{"formula": "F-doped silicon oxide (SiOF) with 7 at.% F (amorphous Si36F8O68 model)", "case": "reaction Si-O + NH3 → Si-NH2 + H-O of one molecule with one Si-O bond, precursor state, intact molecule beside a representative 1.62 Å bond in a 141° Si–O–Si bridge, target Si bound to 4 O, departing O to 2 Si", "xc": "r²SCAN+rVV10", "remark": "the glass is a bond-switching model", "leaving-group distance d(Si–O_lg) at the attacked Si [Å]": 1.62, "interatomic distance from the attacked Si center to the N of the reacting molecule [Å]": 3.18, "separation of the migrating hydrogen from the molecule-derived nitrogen [Å]": 1.02, "d(O_leaving–H_transferred) [Å]": 3.02}
{"formula": "aqueous-phase [NbO(O2)(OH)2(H2O)2]−", "case": "distorted pentagonal bipyramidal, singlet, ligand bound by 2 O; ligand, in any protonation state: peroxide", "xc": "B3LYP-D4/C-PCM with no outer waters", "maximum harmonic vibrational wavenumber [1/cm]": 3839}
{"formula": "amorphous Al2O3 with 7.2 OH per 100 Å² of surface", "case": "reaction [C5H9O2]* + MoCl5 → Cl* + [C5H9O2]MoCl4 at a full inhibitor layer of pivalic acid (bound by tBuCOOH + OH* → C5H9O2* + H2O; 3.6 per nm²), less one molecule per cell,, simulation cell cross-section 1.11 nm²", "xc": "optB88-vdW//r²SCAN+rVV10", "remark": "not checked against measurements; one patch of a glass that a learned potential made; the slab has a lower form", "ΔE, separated reactants → separated products [eV]": 0.21}
{"formula": "Li-B co-doped wurtzite ZnO with 25% Li and 25% B on the cation sites", "case": "0 GPa, Zn24Li12B12O48 quasirandom supercell, single configuration, one polar domain", "xc": "HSE06", "remark": "not checked against measurements", "stiffness tensor element c11 [GPa]": 152, "stiffness tensor element c12 [GPa]": 69, "stiffness tensor element c13 [GPa]": 54, "stiffness tensor element c33 [GPa]": 115, "stiffness tensor element c44 [GPa]": 44}
{"formula": "(101)-oriented α-cristobalite SiO2 with a single-silanol surface concentration of 4.9 × 10¹⁴ cm⁻²", "case": "surface O atom (bonded to Si, and to Mo of the adsorbate; 0.3 Å below the adsorbate-free surface's top heavy atom) beside the adsorbed product of the step O-Mo(NtBu)2(NMe2)* + H → O-Mo(NtBu)2* + HNMe2 (earlier: Mo(NtBu)2(NMe2)2 binds at O-H and loses NMe2 as HNMe2), areal coverage of 0.61 per square nanometer", "xc": "PBEsol ΔSCF on r²SCAN+rVV10 geometries", "remark": "its lab check passed, but had no case like this; the product may have lower forms", "O 1s core-level binding energy (CLBE, from the surface's pre-adsorption vacuum level, aligned to one measured peak) [eV]": 536.58, "XPS chemical shift of O 1s from the substrate component [eV]": -1.36}
{"formula": "O vacancy holding two H in amorphous In-Zn oxide (In:Zn = 5:1)", "case": "E_F = E_C, with ½O2 and ½H2 as reference states", "xc": "HISS", "remark": "a learned potential made the glass; not checked against measurements", "σ(E_f) over sites, q = +2 [eV]": 0.38, "σ(E_f) over sites, q = 0 [eV]": 0.38}
{"formula": "amorphous Si3N4 film surface with NH2 and NH site densities of 4.3 and 4.3 nm⁻², respectively", "case": "reaction Ru(PhEt)(Et-chd) → Ru(PhEt)* + Et-chd (Ru(PhEt)(Et-chd) = (1-ethyl-1,4-cyclohexadiene)(ethylbenzene)ruthenium) at a full inhibitor layer of acetic acid (bound by AcOH + NH2* → C2H3O2* + NH3; 4.3 per nm²), less one molecule per cell,, simulation cell cross-section 1.16 nm²", "xc": "rev-vdW-DF2//r²SCAN+rVV10", "remark": "not checked against measurements; from a constrained structure, not a true saddle; its edge-sharing tetrahedra may be unusually reactive; one patch of a glass that a learned potential made; the slab has a lower form", "transition-state energy relative to the separated reactants [eV]": 1.15, "shift of the transition-state energy by the inhibitor, inhibited less uninhibited surface, each at its best site [eV]": -0.35}
{"formula": "neutral Co atom interacting with a neutral Hg atom in vacuum", "case": "lowest-energy state found, with respect to the isolated atoms", "xc": "scalar-relativistic r²SCAN", "remark": "not checked against measurements; r2SCAN's free Co atom has a configuration that isn't the lowest in CCSD(T)", "E_int at R = 1.6 Å [eV]": 13.10, "E_int at R = 1.8 Å [eV]": 4.903, "E_int at R = 2 Å [eV]": 1.357, "E_int at R = 2.2 Å [eV]": -0.034, "E_int at R = 2.4 Å [eV]": -0.484}
{"formula": "amorphous HfO2", "case": "one N2 molecule, at one cell's lowest site, centred 2.47 Å from the nearest atom of the undisturbed glass, closest contact N to O 2.50 Å", "xc": "PBE0-D3(BJ) on r²SCAN+rVV10 geometries", "remark": "not checked against measurements; a learned potential made the glass; for the intact gas, which may also react with the glass", "incorporation energy relative to the isolated gas species (negative if bound) [eV]": 0.60}
{"formula": "ScIr3B", "sg": "Pm-3m", "case": "r2SCAN structure", "xc": "LAK", "mean Fermi velocity v_F [×10⁵ m/s]": 4.78}
{"formula": "amorphous In-Ga-Zn oxide (In:Ga:Zn = 10:1:1)", "case": "O atom (neighbours In at 2.08 Å (which has 5 O), In at 2.14 Å (5 O), In at 2.20 Å (6 O); 2.54 Å from the defect) at interstitial H (charge -1; as H on metal; nearest metals In at 1.9 Å, In at 1.9 Å, In at 2.4 Å, Zn at 2.7 Å and In at 3.0 Å)", "xc": "r²SCAN ΔSCF", "remark": "not checked against measurements; a learned potential made the glass; usually not the lowest form at this charge; without the cell's charged background, about 0.2 eV higher per unit of positive charge", "core-electron binding energy shift ΔCEBE of O 1s from the O mean in the defect-free film [eV]": -0.69}
{"formula": "gas-phase ion-pair formation e⁻ + IrCp(CO)(NCMe) → IrCp(NCMe)⁻ + CO⁺ + e⁻", "case": "NCMe: acetonitrile", "xc": "ωB97M-V//ωB97X-D3(BJ)", "remark": "not checked against measurements", "thermodynamic threshold energy at 0 K [eV]": 16.17}
{"formula": "F-for-O substitution in amorphous In-Zn oxide with 2 In to every 1 Zn", "xc": "HSE06 (relaxed in HSE06)", "remark": "a learned potential made the glass; not checked against measurements", "standard deviation across sites of the reaction energy ΔE for V_O (q = +2) + ½F2 → filled vacancy (q = +1) at E_F = E_CBM [eV]": 0.58}
{"formula": "wurtzite-structure GaN with 41.7% of its cation sites occupied by Sc", "case": "(0001) film, equibiaxial strain -1%, one SQS realization (Ga28Sc20N48), single polarization domain", "xc": "r²SCAN+rVV10", "e33^clamped-ion [C m⁻²]": -0.93, "e33, ionic part [C m⁻²]": 2.52, "elastic stiffness coefficient C33, clamped-ion contribution [GPa]": 348}
{"formula": "RhCl(PF3)2 + HCOOH → Rh(HCOO)(PF3)2 + HCl protolysis transition state in the gas phase", "case": "singlet reaction channel", "xc": "ωB97X-D3(BJ)", "length of the breaking Rh–Cl bond [Å]": 2.45, "order of the breaking rhodium-chlorine bond from Mayer analysis": 0.48, "length of the breaking H–O bond [Å]": 1.46, "order of the breaking hydrogen-oxygen bond from Mayer analysis": 0.18, "incipient Rh–O bond distance [Å]": 2.08, "Mayer bond index for the forming Rh-O bond": 0.40}
{"formula": "OH-covered 4H-SiC(0001) (one OH on each outermost Si)", "case": "etch step (*C)3Si(OH) + H2O(g) + H2O(g) → (*C)2Si(OH)2 + *CH + H2O(g) (H2O breaking the Si-C back bond, with a second H2O as the proton's relay), supercell cross-section 0.98 nm²", "xc": "r²SCAN+rVV10", "remark": "on the hexagonally stacked one of this polytype's two terraces; the saddle covers only a later part of the step", "Si-O distance at the transition state (a bond that the reaction forms) [Å]": 1.70, "O-H distance at the transition state (a bond that the reaction forms) [Å]": 0.98, "C-H distance at the transition state (a bond that the reaction forms) [Å]": 1.31, "O-H distance at the transition state (a bond that the reaction breaks, shorter of two) [Å]": 1.53, "O-H distance at the transition state (a bond that the reaction breaks, longer of two) [Å]": 1.71, "silicon–carbon separation in the transition state for the bond that breaks [Å]": 1.99}
{"formula": "Ge(100)-(2×1), with one H on each dimer atom", "case": "gain peak (mostly the Ge-H stretch of GeH bonded to three Ge) in the infrared difference spectrum (after less before, reacting groups only, field normal to the surface, 20 cm-1 line width) of the step Ge-H* + Hf(NMe2)4 → Ge-Hf(NMe2)3* + HNMe2, 1.3 nm² cell", "xc": "r²SCAN+rVV10", "remark": "the product may have lower forms", "harmonic frequency ω [1/cm]": 2029}
{"formula": "ring-closed CH(Si)CHCHCHCH adsorbed on the silicon-terminated (111) face of NiSi2", "xc": "rev-vdW-DF2", "shortest bond from adsorbate Si to surface Si [Å]": 2.34, "shortest adsorbate-to-substrate Si–Ni bond distance [Å]": 2.38, "shortest adsorbate-to-substrate C–Si bond distance [Å]": 1.96, "internal Si-C bond length of the adsorbate [Å]": 1.97, "longest C–C bond in the adsorbed species [Å]": 1.59}
{"formula": "the reaction H2* → 2 H* on Ir(111) precovered with 2.9 CH2CHCH2 per nm²", "case": "1.03 nm² cell", "xc": "r²SCAN+rVV10//rev-vdW-DF2", "remark": "the same calculation in rev-vdW-DF2 missed its lab check on clean surfaces' barriers; the saddle is mainly another motion than the bond's breaking; the clean surface's value is doubtful", "transition-state destabilization relative to the clean surface, both energies referenced to the gas (positive = less stable) [eV]": 0.03}
{"formula": "H_i near the a-HfO2/a-InGaZnO4 interface", "case": "host a-InGaZnO4, depth from interface 1: 1.9 Å, bonded neighbors: 1 O at q = +1, 1 O at q = -1", "xc": "HISS", "remark": "one site in one model; the H stays a proton, with its electrons on the stack's own atoms; a charge may be bound only by the small cell; its depth differs with its charge; the same calculation in HSE06 missed its lab check", "defect effective U parameter centered on charge state 0 [eV]": -0.93}
{"formula": "electron-attachment-induced PF3 loss from gas-phase Ru(CO)4(PF3) giving Ru(CO)4⁻", "xc": "ωB97M-V//ωB97X-D3(BJ)", "remark": "not checked against measurements", "thermodynamic threshold energy at 0 K [eV]": -0.23}
{"formula": "gas-phase reaction Lu(OEt)3 → LuH(OEt)2 + MeCHO", "xc": "transition-state theory on PBE0-D3(BJ)", "remark": "not checked against measurements; the saddle lies below the separated products", "base-10 logarithm of the high-pressure limiting rate constant (in s⁻¹) at 200 °C": -7.2, "base-10 logarithm of the high-pressure limiting rate constant (in s⁻¹) at 300 °C": -2.7, "base-10 logarithm of the high-pressure limiting rate constant (in s⁻¹) at 400 °C": 0.5}
{"formula": "N occupying the oxygen site in amorphous 1:1:2 In-Ga-Zn oxide", "case": "fourfold O site in the pristine host, with Zn at 1.97 Å and In at 2.12, 2.17 and 2.30 Å", "xc": "HISS", "remark": "a learned potential made the glass; not checked against measurements, and a related check on crystals missed; one site in one model", "transition level ε(1+/1−) measured down from the CBM [eV]": 1.39, "transition level ε(1+/1−) measured from the VBM [eV]": 1.98}
{"formula": "the gas-phase dissociative electron attachment e⁻ + HMe-amd → Me-amd + H⁻", "case": "parent molecule: N,N'-dimethylacetamidine", "xc": "ωB97M-V//ωB97X-D3(BJ)", "remark": "not checked against measurements", "thermodynamic threshold energy at 0 K [eV]": 3.27}